DFT results

LDA gives YDy [Pm3̄m, No. 221] (remark: not the ground state) a formation energy per atom of 0.1 eV per atom.